Computed values

| compound | space group | system | theory | remark | result |
|---|---|---|---|---|---|
| famatinite Cu3SbS4 | I-42m, No. 121 | Mn atom occupying a Sb lattice site, site fraction 1/4 | DFT-r2SCAN | - | average DOS within approximately ±0.4 eV of the Fermi level 0.391 states/eV per atom; spin polarisation near the Fermi level 17.16 %; net spin magnetic moment per cell 2.579 μB; maximum site-projected spin moment 3.704 μB |
| Sn4Ni15Sb | P4/mmm, No. 123 | - | DFT-PBEsol | doubtful: the average over energy may be far from the value at the Fermi level itself, and can even change the other way | average DOS within approximately ±0.4 eV of the Fermi level 0.648 states/eV per atom |